Calculations on Tl3Au3P2 (space group R-3m) with r2SCAN+rVV10 yield a volume of 25 Å³/atom.
With r2SCAN meta-GGA, we obtain for TbLiCs2Cl6 (space group Fm-3m) a volume of 29 Å³/atom.
Calculations on an iron interstitial in Ga7ScN8 (space group Cm) with the study of a defect (r2SCAN, against HSE06's band edges) yield a defect's formation energy in mid-gap, under the growth that favours it of 3.78 eV and an interstitial's formation energy in mid-gap, from its element of 3.71 eV.
With r2SCAN+rVV10, we obtain for wurtzite CdS (space group P63mc) a density of 4.79 g/cm³ and a cohesive energy of 2.99 eV/atom. Experiment gives it a density of 4.9 g/cm³ (greenockite, 298 K) and a cohesive energy of 538 kJ/mol, or 2.79 eV per atom (heats of formation).
Calculations on orthorhombic tungsten hemicarbide with r2SCAN meta-GGA yield an elongation of the equilibrium shape of 1.02, a flatness of the equilibrium shape of 1.096, a share of the equilibrium shape on its main form of face of 36 %, a mean surface energy of the equilibrium shape of 2.86 J/m², a formation energy of a 5 nm particle of 0.275 eV per atom and a sphericity of the equilibrium shape of 0.95.
With r2SCAN meta-GGA, we obtain for the (11-21) surface of pentacopper silicide (Cu5Si) (space group P-62m) a surface energy of 1.5 J/m2.
With a learned potential, on slabs that it relaxed and DFT didn't, we obtain for Os6La4O19 (space group I23) a mean surface energy of the equilibrium shape, from slabs that a learned potential relaxed and DFT didn't of 1.617 J/m², a share of the equilibrium shape on its main form of face, from slabs that a learned potential relaxed and DFT didn't of 66 %, a flatness of the equilibrium shape, from slabs that a learned potential relaxed and DFT didn't of 1, an elongation of the equilibrium shape, from slabs that a learned potential relaxed and DFT didn't of 1 and a sphericity of the equilibrium shape, from slabs that a learned potential relaxed and DFT didn't of 0.96.
With r2SCAN+U, we obtain for a neutral manganese vacancy defect in Mn2PbF6 (space group Pnma) a change of the net moment by a vacancy of 3 μB.
With r2SCAN meta-GGA, we obtain for SnHf24Si7O64 (space group P-42m) a formation energy of -3.5 eV/atom.
Calculations on Tl2Hg3Te4 (space group C2/c) with r2SCAN+rVV10 yield a density of 8.67 g/cm³, an energy above competing phases of -17 meV/atom and a cohesive energy of 2.10 eV/atom.
With r2SCAN meta-GGA, we obtain for In2Pt3Ba (space group P6/mmm) a bulk modulus of 111 GPa.
With evGW0 from r2SCAN, we obtain for HgCaO2 (space group R-3m) a least direct gap by evGW0 of 5.06 eV.